Computed values

At the HSE06 hybrid DFT level, TiFeRuSi in F-43m, cubic shows a computed smallest valence-to-conduction band separation at the same k-point of 1.77 eV and a bandgap calculated with spin–orbit coupling (SOC) of 1.36 eV.

According to r2SCAN+rVV10, Cs3Ce2DyS6 in C2/m, monoclinic (remark: 4f levels left out) has a computed smallest valence-to-conduction band separation at the same k-point of 0.63 eV.

According to r2SCAN+U+rVV10, NaCdMnCl5 in C2/c, monoclinic has a computed smallest valence-to-conduction band separation at the same k-point of 3.88 eV.

At the HSE06 hybrid DFT level, Ag2MgMnCl6 in R3 shows a computed smallest valence-to-conduction band separation at the same k-point of 4.39 eV.

At the HSE06 hybrid DFT level, Cs2InBr5 in I4mm, tetragonal shows a computed smallest valence-to-conduction band separation at the same k-point of 3.70 eV and a bandgap calculated with spin–orbit coupling (SOC) of 3.56 eV.

At the r2SCAN+rVV10 level, C4H4N2 in Pna21, orthorhombic shows a computed smallest valence-to-conduction band separation at the same k-point of 3.67 eV.

According to HSE06 hybrid DFT, Tl2NiVF6 in Fm-3m, cubic has a computed smallest valence-to-conduction band separation at the same k-point of 2.71 eV and a bandgap calculated with spin–orbit coupling (SOC) of 2.46 eV.

According to HSE06 hybrid DFT, CsKNpS3 in C2/c, monoclinic has a computed smallest valence-to-conduction band separation at the same k-point of 2.24 eV.

According to r2SCAN+rVV10, Tl2CaNb2O7 in C2/m has a computed smallest valence-to-conduction band separation at the same k-point of 2.46 eV and a bandgap calculated with spin–orbit coupling (SOC) of 1.77 eV.

According to HSE06 hybrid DFT, CsRbGeBr4 in I4mm has a computed smallest valence-to-conduction band separation at the same k-point of 1.64 eV and a bandgap calculated with spin–orbit coupling (SOC) of 1.58 eV.

According to HSE06 hybrid DFT, Fr4K2BiSb in P-6m2, hexagonal has a computed smallest valence-to-conduction band separation at the same k-point of 0.47 eV and a bandgap calculated with spin–orbit coupling (SOC) of 0.00 eV.

According to r2SCAN+rVV10, CsAg2BiS3 in P21/c, monoclinic has a computed smallest valence-to-conduction band separation at the same k-point of 1.39 eV and a bandgap calculated with spin–orbit coupling (SOC) of 0.89 eV.